Simulation summary

single tin atom on free-standing graphene with a divacancy whose 4 rim carbons each carry one H by r2SCAN+rVV10 (remark: this method missed its lab check) => Eb at the lowest-energy site, relative to the free atom (positive = bound) 1.16 eV, transition-state energy relative to the isolated atom, for passage through the sheet 1.73 eV, most favourable site energy per Sn atom relative to bulk Sn 2.23 eV, ETS for penetration vs. bulk Sn 5.12 eV, energy change from an adatom on the pristine sheet to the most stable site -0.70 eV, ΔETS for passing through the sheet (ref. adatom on pristine sheet) 2.19 eV
hydroxylated α-cristobalite SiO2(101) with 4.9 single silanols per nm², etch step (*O)3SiF + HF(g) + H2O(g) → (*O)2SiF2 + *OH + H2O(g) (HF breaking the Si-O back bond, with H2O as the proton's relay), 1.63 nm² surface cell by r2SCAN+rVV10 (remark: this method missed its lab check on barriers; a better way to the gas may need less; a lower path may exist) => effective activation energy Ea,eff (largest uphill climb from any state to a later one, desorption included) 1.41 eV
the reaction MoO2Br2(g) + 3 CH3CH(CH3)OH(g) → Mo(s) + 3 CH3C(CH3)O(g) + 2 HBr(g) + 2 H2O(g) by rev-vdW-DF2 (remark: this method missed its lab check, putting depositions too far uphill) => reaction energy (electronic) 2.83 eV, reaction free energy at 200 °C with each gas at 1 bar 0.19 eV, reaction free energy at 300 °C with each gas at 1 bar -0.28 eV, reaction free energy at 400 °C with each gas at 1 bar -0.74 eV
the gas-phase dissociative ionization e⁻ + SiI → Si⁺ + I + 2 e⁻ by B2GP-PLYP-D3(BJ)//ωB97X-D3(BJ) (remark: not checked against measurements) => thermochemical threshold Eth(0 K) 11.02 eV
Y-substituted CaTiO3 perovskite (2 Y replacing Ca, 1 Ca vacancy, 8-f.u. cell), Pm-symmetry configuration, lowest in energy of those found, stress σ = 0 by DD-PBE0 on r2SCAN+rVV10 geometries (remark: not checked against measurements) => calculated band gap 4.10 eV
LuRu (space group Pm-3m) by RPBE (remark: not checked against measurements) => Fermi surface area (both spin channels included) 44.1 Å⁻², vF (Fermi-surface average) 6.67 ×10⁵ m/s, DOS at EF 1.10 states/(eV atom)
4H-SiC, Pt substitutional on C, 4H, C(k) site, q = +2 by PBEsol (remark: from a small supercell, whose images affect the defect strongly) => Pt–Si distance to the 3 nearest Si neighbors 2.25 Å, longitudinal force constant ΦL(Pt–Si) for the 3 Si atoms nearest to Pt 13.8 eV/Å², 4th shortest Pt–Si interatomic distance 2.32 Å, Pt–Si stretching force constant for the 4th nearest Si atom 10.3 eV/Å²
the 180° domain wall on (10-10) in wurtzite GaN, the zigzag inversion boundary IDB*, at -4% biaxial strain across the polar axis by PBEsol (remark: not checked against measurements) => σDW 396 mJ/m², domain-wall motion barrier per unit wall area 764.1 mJ/m², polarization jump across the domain wall 303.2 μC/cm²